{"formula": "PdTe2", "sg": "P-3m1", "case": "Cd substituting for Pd, 11.1% Cd", "xc": "DFT (LDA)", "density of states N(E) averaged over approximately E_F ± 0.4 eV [states/eV per atom]": 0.526}
{"formula": "Ca1 Pt2 Y1", "sg": "P4/mmm", "case": "neutral Ca vacancy, 32-atom simulation cell", "xc": "DFT-PBEsol", "density of states N(E) averaged over approximately E_F ± 0.4 eV [states/eV per atom]": 0.390}
{"formula": "Mo2 Nb1 W1", "sg": "Fm3̄m", "xc": "rev-vdW-DF2", "density of states N(E) averaged over approximately E_F ± 0.4 eV [states/eV per atom]": 0.507}
{"formula": "Al1 Si1 Ta4", "sg": "P4/mcc", "case": "neutral Ta vacancy, 24-atom simulation cell", "xc": "DFT-r2SCAN", "density of states N(E) averaged over approximately E_F ± 0.4 eV [states/eV per atom]": 0.533}
{"formula": "Cu1 Mo1 Zr2", "sg": "Fm3̄m", "case": "neutral Zr vacancy, 32-atom simulation cell", "xc": "HSEsol", "density of states N(E) averaged over approximately E_F ± 0.4 eV [states/eV per atom]": 0.565}
{"formula": "Ba2 Ca1 Te4 Y1", "sg": "P2/m", "xc": "rMS-RPBEl", "density of states N(E) averaged over approximately E_F ± 0.4 eV [states/eV per atom]": 0.312}
{"formula": "Au5 Mg1 Sr1", "sg": "I4̄m2", "case": "Pb-for-Mg substitution, substituted fraction x = 1/4", "xc": "DFT-HSE06", "density of states N(E) averaged over approximately E_F ± 0.4 eV [states/eV per atom]": 0.278}
{"formula": "A15 V₃Ir", "xc": "BLYP", "density of states N(E) averaged over approximately E_F ± 0.4 eV [states/eV per atom]": 0.865}
{"formula": "ordered Fe₃Ga₀.₂Al₀.₈", "sg": "P4/mmm", "xc": "DFT-HSE06", "remark": "doubtful: it relaxed to a cell whose proportions differ from the given one's by over 8%", "density of states N(E) averaged over approximately E_F ± 0.4 eV [states/eV per atom]": 0.359, "spin polarisation near the Fermi level [%]": -36.45, "maximum spin magnetic moment on a single atom [μ_B]": 3.067}
{"formula": "Sr2AuCu3Sn4", "sg": "C222", "case": "Ba substituting for Sr, 1 in 6", "xc": "DFT-r2SCAN", "density of states N(E) averaged over approximately E_F ± 0.4 eV [states/eV per atom]": 0.394}
{"formula": "C1 Ge1 Si1 Sn1", "sg": "Cm", "case": "Ga-for-Si substitution (site 3 of 3), 8.33% Ga doping", "xc": "DFT-PBEsol", "density of states N(E) averaged over approximately E_F ± 0.4 eV [states/eV per atom]": 0.108}
{"formula": "CeCoGe3", "sg": "I4mm", "xc": "r2SCAN+SOC", "density of states N(E) averaged over approximately E_F ± 0.4 eV [states/eV per atom]": 1.636}
{"formula": "PtCoO2", "sg": "R-3m", "case": "Re substituting for Pt, 1 in 7", "xc": "DFT-HSE06", "density of states N(E) averaged over approximately E_F ± 0.4 eV [states/eV per atom]": 0.097, "spin polarisation near the Fermi level [%]": -8.71, "total magnetization of the cell [μ_B]": 2.227, "maximum spin magnetic moment on a single atom [μ_B]": 1.405}
{"formula": "Fe1 Ga1 Mn1 Ni1", "sg": "F4̄3m", "xc": "HISS", "density of states N(E) averaged over approximately E_F ± 0.4 eV [states/eV per atom]": 0.723, "spin polarisation near the Fermi level [%]": -67.09, "maximum spin magnetic moment on a single atom [μ_B]": 4.141}
{"formula": "Cd1 Sb5 Si2 Ti4", "sg": "C2", "case": "near configuration", "xc": "DFT-r2SCAN", "density of states N(E) averaged over approximately E_F ± 0.4 eV [states/eV per atom]": 0.536, "pair binding energy (negative = bound) [eV]": 0.331}
{"formula": "S2 Se2 Ta1 W1", "case": "neutral S vacancy (next to 2 Ta and 1 W) in a sheet, 36-atom simulation cell", "xc": "DFT-r2SCAN", "remark": "doubtful: the average over energy may be far from the value at the Fermi level itself, and can even change the other way", "density of states N(E) averaged over approximately E_F ± 0.4 eV [states/eV per atom]": 0.311}
{"formula": "Ge1 Mg1 V1", "sg": "P4/nmm", "case": "neutral vanadium vacancy, 24-atom simulation cell", "xc": "HSE12s", "density of states N(E) averaged over approximately E_F ± 0.4 eV [states/eV per atom]": 0.449}
{"formula": "S5 Se3 Ta1 W3", "sg": "Cm", "xc": "vdW-DF-cx", "density of states N(E) averaged over approximately E_F ± 0.4 eV [states/eV per atom]": 0.268}
{"formula": "Mg3Y2", "sg": "P4/mmm", "case": "neutral Mg vacancy (site 4 of 4), 40-atom cell", "xc": "DFT-HSE06", "density of states N(E) averaged over approximately E_F ± 0.4 eV [states/eV per atom]": 0.695}
{"formula": "Si1 Ti5", "sg": "Cmmm", "xc": "MS-PBEl", "density of states N(E) averaged over approximately E_F ± 0.4 eV [states/eV per atom]": 1.203}
{"formula": "Mo1 Rh9 Ti2", "sg": "P4/mmm", "case": "neutral Rh vacancy (site 3 of 4), 48-atom simulation cell", "xc": "optB88-vdW", "density of states N(E) averaged over approximately E_F ± 0.4 eV [states/eV per atom]": 0.776}
{"formula": "Al1 Pd12 Sc3", "sg": "P4/mmm", "case": "Au-for-Pd substitution (site 2 of 5), substituted fraction x = 1/24", "xc": "r2SCAN+D3(BJ)-ATM", "density of states N(E) averaged over approximately E_F ± 0.4 eV [states/eV per atom]": 0.592}
{"formula": "Ba1 Ca1 La2 Rh1", "sg": "P2/m", "case": "Sr-for-Ca substitution, substituted fraction x = 1/6", "xc": "DFT-r2SCAN", "density of states N(E) averaged over approximately E_F ± 0.4 eV [states/eV per atom]": 0.974}
{"formula": "Ti2Co4Al3", "sg": "P-3m1", "case": "neutral Co vacancy (8-fold site), 36-atom cell", "xc": "DFT-PBEsol", "density of states N(E) averaged over approximately E_F ± 0.4 eV [states/eV per atom]": 0.698, "spin polarisation near the Fermi level [%]": 1.81, "total magnetization of the cell [μ_B]": 0.509, "maximum spin magnetic moment on a single atom [μ_B]": 0.111}